Simulation summary

When the aqueous [Fe(CH₅N)(H₂O)₅]³⁺ ion (octahedral, sextet, ligand bound by 1 amine N; ligand, in any protonation state: methylamine) is calculated with B3LYP-D4/C-PCM with no outer waters, the length of the bond between Fe and the amine N of the ligand is 2.103 Å, the shortest bond distance between iron and an aqua ligand is 2.042 Å and the longest Fe–OH2 bond length is 2.076 Å.